{"compound": "cubic gallium arsenide (GaAs)", "space_group": "#216", "system": "Zn interstitial at the As-core 30° Shockley partial dislocation, Burgers vector 1/6⟨112⟩, line along ⟨110⟩, glide plane (111), core structure: glide set, with its core atoms paired along the line, one defect per 16.0 Å of line", "method": "r2SCAN", "d_min(Zn–X) in bulk, X = any neighboring atom, charge state +2 [Å]": 2.51, "Löwdin charge of Zn in the bulk, charge state +2 [e]": 1.40}